## In2TeSe (space group P-6m2), interstitial In
a hydrogen-like model (on r²SCAN+rVV10's band mass) results
remark: a hydrogen-like estimate
defect's donor level by HSE06, below the conduction-band bottom: 0.02 eV
defect's deepest level by HSE06, from the nearer band edge: 0.02 eV

## BiSb3Te6 (space group R3m), Hf on Sb's site
a hydrogen-like model (on r²SCAN+rVV10's band mass) results
remark: a hydrogen-like estimate
defect's donor level by HSE06, below the conduction-band bottom: 0.00 eV
defect's deepest level by HSE06, from the nearer band edge: 0.00 eV

## Ga3AlP4 (space group I-42m, tetragonal), Mg in an interstitial position (Mg_i)
the study of a defect in HSE06 (with r²SCAN's lattice and size correction) results
defect's donor level by HSE06, below the conduction-band bottom: 0.16 eV
defect's deepest level by HSE06, from the nearer band edge: 0.16 eV

## bixbyite indium oxide, Ir substituting for In (Ir_In)
the study of a defect in HSE06 (with r²SCAN's lattice and size correction) results
defect's donor level by HSE06, below the conduction-band bottom: 0.57 eV
defect's deepest level by HSE06, from the nearer band edge: 0.90 eV

## ScInTe3 (space group Cmc21, orthorhombic), W substituting for In (W_In)
the study of a defect in HSE06 (with r²SCAN+rVV10's lattice and size correction) results
defect's donor level by HSE06, below the conduction-band bottom: 0.53 eV
defect's deepest level by HSE06, from the nearer band edge: 0.53 eV

## CdInPS (space group R3m), B on Cd's site
a hydrogen-like model (on r²SCAN+rVV10's band mass) results
remark: a hydrogen-like estimate
defect's donor level by HSE06, below the conduction-band bottom: 0.01 eV
defect's deepest level by HSE06, from the nearer band edge: 0.01 eV

## orthorhombic magnesium tin nitride, Co substituting for Mg (Co_Mg)
the study of a defect in HSE06 (with r²SCAN's lattice and size correction) results
defect's donor level by HSE06, below the conduction-band bottom: 1.54 eV
defect's deepest level by HSE06, from the nearer band edge: 0.76 eV

## InAlN2 (space group Pmc21, orthorhombic), Co substituting for In (Co_In)
the study of a defect in HSE06 (with r²SCAN's lattice and size correction) results
defect's donor level by HSE06, below the conduction-band bottom: 2.48 eV
defect's acceptor level by HSE06, above the valence-band top: 1.41 eV
defect's deepest level by HSE06, from the nearer band edge: 1.11 eV